Computed values

We ran r2SCAN meta-GGA on Cu₂Ag₂Sr₃P₄ (#164) and found that its cell volume per atom is 21.5 A^3/atom. When Mn₂V₃TaTi₄ (#38) (+1% strain applied along the [100] axis) is calculated with HSE06 hybrid DFT, the cell volume per atom is 14.6 A^3/atom. When InLaO (#129) is calculated with HSE06 hybrid DFT, the cell volume per atom is 24.0 A^3/atom. We ran optPBE-vdW on W₃Si₄ (#139) and found that its cell volume per atom is 14.2 A^3/atom. When PtCuWV (#47) is calculated with revTPSS, the cell volume per atom is 13.6 A^3/atom. When Al₂Ni₃PdZr₂ (#156) is calculated with optB86b-vdW, the cell volume per atom is 15.2 A^3/atom. We ran r2SCAN meta-GGA on Hf2SiGe3N8 (C2/m) and found that its cell volume per atom is 10.9 A^3/atom. We ran AM05 on PtMn₃ (#221) and found that its cell volume per atom is 11.5 A^3/atom.